{"formula": "trigonal BaMg2P2 (0001)/monoclinic Nb2O5 (100)", "xc": "r²SCAN+rVV10", "work of separation [J/m²]": 1.21, "shortest distance across [Å]": 1.94, "interface dipole [eV]": -1.40}
{"formula": "TiSi2 (001) (Fddd)/hexagonal Zr5Al3C (0001)", "xc": "r²SCAN+rVV10", "shortest distance across [Å]": 1.83}
{"formula": "CaTc on amorphous HfO2", "xc": "r2SCAN meta-GGA", "remark": "a learned potential made the glass; this method failed a lab check: effective work function on HfO₂", "effective work function [eV]": 3.24}
{"formula": "tetragonal ZnSiAs2 (100)/hexagonal ZnO (11-20) heterojunction", "xc": "r²SCAN+rVV10 with HSE06 band edges", "valence offset (film less substrate) [eV]": 2.21, "conduction offset (film less substrate) [eV]": 1.38}
{"formula": "amorphous Ga0.7Si0.3O1.65 on 4H-SiC", "xc": "r²SCAN with hybrid band edges", "remark": "a learned potential made the glass; this method failed a lab check: barrier for electrons", "electron barrier [eV]": -0.0420}
{"formula": "cubic ScPt3 (100)/orthorhombic RuSb2 (010), lattice match 2", "xc": "r²SCAN+rVV10", "shortest distance across [Å]": 2.57, "interface dipole [eV]": 0.542}
{"formula": "C2/m Pt3Si(110) on I4/mcm TiSb2(112)", "xc": "r²SCAN+rVV10", "work of separation [J/m²]": 2.56, "shortest distance across [Å]": 2.61, "contact potential [eV]": 0.979}
{"formula": "MoSi2N4 monolayer in contact with NiSi2 (111)", "xc": "r²SCAN+rVV10 with HSE06 band edges", "remark": "this method failed a lab check: a barrier's change between two contacts, against spectra", "electron barrier [eV]": 0.861, "hole barrier [eV]": 1.52}